Compound, Space group, Case, Functional, Result
BiInLu2O6, "R3, #146", -, DSH, calculated smallest direct gap 4.375 eV
AlZn2AgTe4, "I-42m, #121", external pressure of 1.5 GPa, OFR2, volume 28.1 Å3/atom